Calculated properties

InGaI3 (10-1) [P2_1/c] was studied in r2SCAN+rVV10, where its surface energy equals 0.17 J/m².

ordered Mg0.8Zn0.2S (203) [P2/m] was studied in r2SCAN+rVV10, where its surface energy equals 0.56 J/m².

The (100) surface of L10 MnGa [P4/mmm] was studied in r²SCAN, where its surface energy equals 1.51 J/m².

Within r²SCAN, Fe2Ga (012) [Pnma] is found to have a surface energy of 1.89 J/m².

Within r²SCAN, Ag8InAl6TcF32 (001) [P-1] is found to have a surface energy of 0.38 J/m².

Cu4S3 (10-11) [P6_3/m] was studied in GGA-PBEsol, where its surface energy equals 0.36 J/m².

Within r²SCAN, the (0001) surface of Ra3Pd2 [P63/mmc] is found to have a surface energy of 0.20 J/m².

Within r²SCAN, Ba23HgSb8(BO3)8 (0001) [P3m1] (remark: may be polar) is found to have a surface energy of 0.65 J/m².

Within r2SCAN+rVV10, the (01-15) surface of Li2HgSn2F12 [R-3] is found to have a surface energy of 0.51 J/m².

IrAsSe (110) [Pmn2_1] was studied in r2SCAN+rVV10, where its surface energy equals 1.39 J/m².

The (20-21) surface of ZrNbC2 [P63/mmc] was studied in r²SCAN, where its surface energy equals 2.49 J/m².

Within r²SCAN, CaAs (10-11) [P-62m] is found to have a surface energy of 0.84 J/m².